Computed values

Crystal; Case; Functional; d_min(Rh–Rh) [Å]; Longest Rh–Rh bond length [Å]; d(Rh–Ta_ads) [Å]
pristine rhodium (111) substrate; "surface Rh atom (bonded to 9 Rh, and to Ta of the adsorbate; level with the adsorbate-free surface's top heavy atom) beside intact adsorbed TaF5, adsorption density 1.01 nm⁻²"; r2SCAN+rVV10; 2.66; 2.71; 2.65